Calculated properties

When Pt₄GeSi₃ (space group Pm) ((001)-plane biaxial strain: -0.5%) is calculated with PET-OMAD-S (machine-learned potential), the E(ε) − E(0) is 0.618 meV per atom and the mean in-plane stress σ∥ (positive = tensile) is -1.292 GPa. When Cs₄HFBr₂ (space group Cmmm) ((010)-plane biaxial strain: -2.4%) is calculated with DFT (PBE), the E(ε) − E(0) is 3.771 meV per atom and the mean in-plane stress σ∥ (positive = tensile) is -0.647 GPa.